When CaGa2Al2 [P4/nmm] is calculated with DFT-PBEsol, the density of states within about 0.2 eV of the Fermi level is 0.227 states/eV per atom.
When rhombohedral Bi2Sb2Te3 [R-3m] is calculated with hybrid DFT (HSE06), the computed gap between filled and empty levels is 0.041 eV.
We ran MS1 on orthorhombic PdAu5InSb [Amm2] and found that its volume is 17.9 Å³ per atom.
When a neutral Ta vacancy (site 3 of 3) in Ta3NbV2C3 [Cm] (27-atom cell) is calculated with DFT (r2SCAN), the density of states within about 0.4 eV of the Fermi level is 0.490 states/eV per atom.
We ran hybrid DFT (HSE06) on a neutral germanium monovacancy (V_Ge) (site 1 of 3) in tetragonal La2Ir3RhGe4 [P-4m2] (30-atom cell) and found that its density of states within about 0.4 eV of the Fermi level is 0.445 states/eV per atom.
We ran r²SCAN+D3(BJ)-ATM on cadmium on the aluminum site (Cd_Al) in tetragonal In4AlSb5 [I-4] (1 in 4) (remark: doubtful) and found that its substitution energy is 0.67 eV.
When Ga substituting for Au in TaRuAu [I4mm] (1 in 9) is calculated with hybrid DFT (HSE06), the computed gap between filled and empty levels is 0.000 eV.
When Zn substituting for Ge (4-fold site) in Ca2Pd4SnGe3 [C222] (1 in 9) is calculated with DFT-PBEsol, the substitution energy is -0.02 eV.
We ran DFT (r2SCAN) on antimony on the phosphorus site (Sb_P) in trigonal GaAl3PAs3 [P3m1] (1 in 4) and found that its lattice constant a is 4.000 Å, its lattice constant c is 13.15 Å, its mean distance from the doped site to its 4 nearest neighbours is 2.593 Å and its change in volume per atom is 2.342 %.
We ran hybrid DFT (HSE06) on bromine on the chlorine site (Br_Cl) (site 2 of 2) in tetragonal Rb2NiCl5 [I4mm] (1 in 20) and found that its lattice constant a is 7.214 Å, its lattice constant c is 9.592 Å, its mean distance from the doped site to its nearest neighbour is 2.357 Å and its change in volume per atom is 0.827 %.
When neutral antisite phosphorus on the gallium sublattice (P_Ga) (site 3 of 6) in monoclinic InGa6P3Sb4 [Cm] (42-atom cell) is calculated with DFT (r2SCAN) (remark: doubtful: the moment doesn't fit the electron count, so bands are partly filled on this k-mesh), the net spin moment of the cell is 0.664 μB and the largest spin moment on one atom is 0.084 μB.
We ran PBE0@PBE on the (100) facet of monoclinic K2HOBr [P21/m] (19.0 Å film) and found that its ionization potential is 6.23 eV.
When Ir substituting for Si in Mg2SiO4 [Fd-3m] (1 in 4) is calculated with DFT (r2SCAN), the substitution energy is 9.91 eV.
We ran hybrid DFT (HSE06) on the (001) facet of orthorhombic Rb5ClI4 [Immm] (12.7 Å film) and found that its electron affinity is 1.41 eV.
When tetragonal Fe4Al3Si [P4/mmm] is calculated with DFT-PBEsol, the elastic constant C13 is 145.7 GPa, the elastic constant C33 is 314.4 GPa, the elastic constant C44 is 155.2 GPa, the largest spin moment on one atom is 0.708 μB, the Poisson's ratio (Hill average) is 0.252 and the longitudinal speed of sound in a polycrystal is 7.725 km/s.
When the (010) facet of orthorhombic Sc3Cu [Pnma] (4.3 Å film) is calculated with hybrid DFT (HSE06) (remark: doubtful), the work function is 3.12 eV.